## hexagonal Zr2GaN (#194), isolated B solute atom
DFT (r2SCAN) results
ΔH_sol(B on N site): -1.09 eV
enthalpy of solution of B substituting for N at the solubility limit: 0.21 eV
misfit volume of substitutional boron on the nitrogen sublattice: 6.9 Å^3

## Hf4GaN2 (Cmcm), dilute B solute
DFT (r2SCAN) results
ΔH_sol(B on N site): -1.35 eV
enthalpy of solution of B substituting for N at the solubility limit: 0.11 eV
misfit volume of substitutional boron on the nitrogen sublattice: 6.0 Å^3

## WC-type NbN (P-6m2), dilute B solute
DFT (r2SCAN) results
ΔH_sol(B on N site): 0.98 eV
enthalpy of solution of B substituting for N at the solubility limit: 2.19 eV
misfit volume of substitutional boron on the nitrogen sublattice: 2.7 Å^3

## hexagonal Ti3GeN2 (#194), isolated B solute atom
DFT-PBEsol results
ΔH_sol(B on N site): -0.04 eV
enthalpy of solution of B substituting for N at the solubility limit: 1.02 eV
misfit volume of substitutional boron on the nitrogen sublattice: 4.6 Å^3